Calculated properties

[r2SCAN meta-GGA] LiMn2B7 (Pm, monoclinic): magnetic moment = 0.0 μB per atom
[HSE06 hybrid DFT] La3AlO6 (Cmc21, orthorhombic): formation energy = -3.5 eV per atom
[r2SCAN+DMFT at 600 K] SrLaNi2O6 (Fm-3m, cubic), double counting: following, bands: r2scan, kelvin: 600 (remark: with mostly assumed scattering): paramagnet's electronic thermal conductivity at 600 K by DMFT = 19.1 W/(m K)
[Boltzmann equation in r2SCAN] Y2IrO6 (P21/c, monoclinic), temperature: 300, grain: 50: mean width of the phonons, as a share of their frequency, at 300 K by the Boltzmann equation in r2SCAN = 2.71 %, share of the lattice thermal conductivity that is tunnelling between modes at 300 K by the Boltzmann equation in r2SCAN = 8.73 %